DFT results

Q: What does HSE06 give for a Mg–vacancy defect pair (MgZn–VZn) in InGaZnO4 (IGZO) in #10 (Ga and Zn ordered in rows, charge -1, spin 1/2, about C1 symmetry, nucleus: Ga with 4 O at 1.82 to 1.89 Å, 2.39 Å from the atom with the most spin) (remark: this charge is never the stable one; the isotropic part lacks core polarization)?
A: The isotropic hyperfine parameter a(⁶⁹Ga) is -56.8 MHz and the Ga-69 dipolar hyperfine constant A_dip (A∥ = A_iso + 2A_dip) is 1.10 MHz.

Q: What does ωB97M-V//r²SCAN+rVV10 give for SiH3(NiPr2) on amorphous SiO2 with 4.1 Si-CH3 groups/nm² (coverage 0.69 per nm², intact) (remark: not checked against measurements; one small patch, and a learned potential made the glass)?
A: The adsorption energy (negative if bound) is -0.66 eV.